Calculated properties

Ba2SnTiO6 (space group P4/mmm) (input geometry: Pmm2, No. 25) was studied in PBE, where its density equals 6.484 g/cm³, its mean distance to the nearest neighbour equals 2.189 Å, its lattice constant a equals 5.784 Å, its lattice constant c equals 4.112 Å and its shortest distance from Sn to another atom equals 2.056 Å.
Within r2SCAN, Nb3AsP2 (space group C2) (+0.8% isotropic strain within the (100) plane) is found to have a strain normal to the (100) plane of -0.522 %.
Within revPBE+D3(BJ), Cs2Se (space group P21/c) (remark: doubtful: it includes the strain energy of another functional's geometry) is found to have a formation energy of -1.08 eV/atom.
Within PBEsol, MoCu (space group P4/mmm) (remark: without LO-TO splitting) is found to have a highest zone-center phonon of 258 cm-1.
Sc5GaN6 (space group P3m1) (on the lattice of In5GaN6) was studied in PBEsol, where its bulk modulus equals 108 GPa.
MnFeCoSn (space group F-43m) was studied in PBEsol (remark: doubtful), where its density equals 9.387 g/cm³.
Within PET-OMat-S (machine-learned potential), La2ScAlN4 (space group R3m) is found to have a formation energy of -1.20 eV/atom.
Within GLLB-SC, Cs2AgInCl6 double perovskite (space group Fm-3m) (+1.5% biaxial strain in the (001) plane) is found to have a computed smallest direct gap of 2.198 eV.
Within r2SCAN, K2WO4 (space group C2/m) (at 12 GPa) is found to have a hole mass (harmonic mean over directions) of 3.559 m_e.
ScBa2BiO6 (space group Fm-3m) (P4/mmm atomic arrangement with 100% mixed pairs) was studied in PBEsol, where its energy relative to the P4/mmm order with 33% unlike pairs equals -59.64 meV/atom.
YTaBr7Cl (space group P1) (+1.2% isotropic strain within the (100) plane) was studied in optB88-vdW (remark: doubtful), where its electron effective mass equals 1.84 m_e.
Within LDA (VWN)+SOC, MoAl2 (space group I4/mmm) is found to have a density of states within about 0.2 eV of the Fermi level of 0.902 states/eV per atom and a mean Fermi velocity of 3.027 10⁵ m/s.
Within r2SCAN, a two-dimensional structure of Bi2SSeTe (under an in-plane biaxial strain of -0.75%) (remark: doubtful) is found to have an electron affinity of 4.52 eV.
Within PBEsol, YSc2In2N5 (space group Immm) (-2% isotropic strain within the (100) plane) is found to have a longest distance from N to its first shell of neighbours of 2.332 Å and a strain normal to the (100) plane of 1.136 %.
Within PET-MAD-S 1.6 (machine-learned potential), SrCaF4 (space group R-3m) is found to have a formation energy of -4.26 eV/atom.
Within GW (G0W0@PBE), Sc2Ge2Te5 (space group P-3m1) is found to have a computed band gap of 1.03 eV.